DFT results

HSE06 predicts that Zr₃NbAl₂C₂ [P3m1] (remark: without LO-TO splitting) has a highest zone-center phonon frequency of 604 cm⁻¹.

SevenNet-l3i5 (machine-learned potential) predicts that SrPd2In [R-3m] has a volume of 24.2 Å³ per atom.